Simulation summary

RPBE on rescaled r2SCAN geometries predicts that the V_Hf–N complex in hafnium diboride in P6/mmm, no. 191 (nearest neighbors of N: 2 B) (remark: not checked against measurements) has an interstitial N–vacancy binding energy without zero-point correction (positive = attractive) of 1.08 eV and a zero-point-corrected vacancy binding energy E$_{bind}$ of interstitial N (ZPE from r2SCAN, positive when binding is favorable) of 1.10 eV. harmonic transition-state theory on optB88-vdW//rev-vdW-DF2 predicts that the reaction CoH(tmeda)Cl* → Co(tmeda)Cl* + H* on Co(0001) (tmeda: tetramethylethylenediamine) (remark: the same calculation in rev-vdW-DF2 missed its lab check on barriers; a pose with a barely broken bond is lower; only an estimate, as no saddle converged) has a log10 k$_{b}$ (s⁻¹ per site, unit coverages) at 300 °C of 10.3. HSE06 gives Pb on Sc's site in cubic Sc2O3 in Ia-3 (on the 8a site with 6 O neighbours at a mean 2.12 Å) (remark: spin-orbit coupling matters here, and is left out; the host's gap may be too narrow; this method missed its lab check) a transition level ε(+/−) measured from the VBM of 2.96 eV and a transition level ε(+/−) measured down from the CBM of 2.76 eV. TASK on r2SCAN geometries gives InAlP2 (P-4m2) with Se on 1.56% of the P sites (3.4×10²⁰ cm⁻³) (ordered alloy, periodic array of neutral dopants, at the undoped r2SCAN lattice, no spin-orbit coupling) (remark: the same calculation in HSE06 missed its lab check; the band edge that is followed isn't the host's outermost in this method) a calculated E$_{g}$(doped) − E$_{g}$(undoped), taken between host-like band edges of -0.023 eV. r2SCAN+rVV10 gives the removal of one surface atom as GaH3(g) on H adsorbed on clean GaAs(110), coverage 17.7 nm⁻² (1.35 nm² surface cell) (remark: not checked against measurements; a rebuilt layer, which a real surface needn't reach; an upper bound) a minimum removal energy over the sites sampled, any ligands coming from the surface of 2.81 eV. BEEF-vdW on rev-vdW-DF2 geometries predicts that an ordered monolayer of the thiol C7H8S (R-SH → RS* + H*, R = benzyl, H* on a surface anion) on bare (10-10)-oriented GaN surface (molecular coverage 4.06 nm⁻², 2 per periodic cell) (remark: this kind of calculation missed its lab check; such changes were mostly too negative) has a Φ$_{coated}$ − Φ$_{uncoated}$ (step in E$_{vac}$ at zero band bending) of -0.77 eV. r2SCAN+rVV10 on r2SCAN geometries predicts that the recoil ejection of HCl from the surface of amorphous HfO$_{2}$ slab, bare before 10.0 HCl per nm² were added (kick to the intact HCl along the outward normal, no covalent anchoring, Cl sitting 1.31 Å lower than the highest atom, cell area 1.19 nm², 0 K) (remark: not checked against measurements; a learned potential made the glass) has a frozen-fragment dissociation energy for loss of neutral HCl of 0.53 eV. harmonic transition-state theory on RPBE//rev-vdW-DF2 predicts that the reaction Rh(acac)(cod)* → Rh(cod)* + acac* on Rh(111) precovered with 7.6 O per nm² (1.57 nm² cell, acac: acetylacetonate, cod: 1,5-cyclooctadiene) (remark: the layer has a lower arrangement that the search missed; the layer rearranges into a higher form than its reference, and a lower one may exist; the search may have missed a lower arrangement of the layer; may be too fast, as any rise to the separated fragments isn't counted) has a log10 of the reactive sticking probability at 300 °C, assuming no blocking by the layer of -28.1.